We ran r2SCAN on r2SCAN+rVV10 geometries on the adsorbed product of the step O-H* + O-GaMe2* → (O)2GaMe* + CH4 (earlier: GaMe3 binds at O-H and loses Me as CH4) on amorphous SiO2 with 4.1 OH groups/nm² (coverage 0.69 per nm²) (remark: one small patch, and a learned potential made the glass; the surface is metastable, as it has a lower form; the product may have lower forms) and found that its vacuum level (VL) shift due to the adsorbate, referenced to the adsorbate-free surface is -0.38 eV.
We ran r2SCAN ΔSCF on r2SCAN+rVV10 geometries on a surface Al atom (bonded to 3 O, and to I of the adsorbate; 0.5 Å above the adsorbate-free surface's top heavy atom) beside reacted TiI4 (split into I3Ti (on Al and O) and I (on Al)) on clean (0001) face of Al2O3 in the alpha phase (coverage 0.73 per nm²) (remark: its lab check passed, but had no case like this; other products may be lower) and found that its XPS chemical shift of Al 2p3/2 from the substrate component is -0.93 eV, its initial-state contribution to the substrate-referenced aluminum 2p3/2 binding-energy shift is -0.90 eV and its relaxation contribution to the Al 2p3/2 chemical shift with respect to the substrate peak is -0.03 eV.